compound	space group	theory	volume [Å^3/atom]
MnCo2Ga3	P4/mmm	r2SCAN	12.4